Simulation summary

Task: estimate the r2SCAN+rVV10 result for YCo2Ga2 in I4/mmm, No. 139.
Answer: average DOS within approximately ±0.4 eV of the Fermi level 0.585 states/eV per atom